Calculated properties

| Compound | Method | Remark | Result |
|---|---|---|---|
| Al(C2H5)F adsorbed on Al/Co-terminated CoAl(110) | rev-vdW-DF2 | this method missed its lab check | ΔE$_{form}$ (ref. Al(s), CH$_4$(g), HF(g), H$_2$(g)) -1.61 eV |
| BHF/Ir(111) | optB88-vdW//rev-vdW-DF2 | the same calculation in rev-vdW-DF2 missed its lab check | formation energy E$_f$ with respect to gaseous BH$_3$, HF and H$_2$ -2.46 eV |
| CHCHO/Rh(211) | RPBE//rev-vdW-DF2 | the same calculation in rev-vdW-DF2 missed its lab check | formation energy E$_f$ with respect to gaseous CH$_4$, H$_2$O and H$_2$ 2.90 eV |
| CHCCHCCH/Mo(110) | optB88-vdW//rev-vdW-DF2 | the same calculation in rev-vdW-DF2 missed its lab check | formation energy w.r.t. CH$_4$(g) + H$_2$(g) 3.57 eV |
| CH3CHNHCH3 adsorbed on Ru(0001) | r2SCAN+rVV10//rev-vdW-DF2 | the same calculation in rev-vdW-DF2 missed its lab check | formation energy E$_f$ with respect to gaseous CH$_4$, NH$_3$ and H$_2$ 1.41 eV |
| adsorbed Mo(HI)(NH) on β-phase Mo$_2$N(001) with a mixed Mo–N termination | rev-vdW-DF2 | this method missed its lab check | ΔE$_{form}$ (ref. Mo(s), HI(g), NH$_3$(g), H$_2$(g)) 0.11 eV |
| SiC on the silicon-terminated PtSi(011) surface, Miller index referred to axes b < a < c | optB88-vdW//rev-vdW-DF2 | the same calculation in rev-vdW-DF2 missed its lab check | formation energy E$_f$ with respect to gaseous CH$_4$, SiH$_4$ and H$_2$ 2.67 eV |
| CH$_3$CH(CH$_3$)N surface species on NiSi(010) with Ni and Si in the outermost layer (axis lengths b < a < c) | optB88-vdW//rev-vdW-DF2 | the same calculation in rev-vdW-DF2 missed its lab check | formation energy E$_f$ with respect to gaseous CH$_4$, NH$_3$ and H$_2$ 0.80 eV |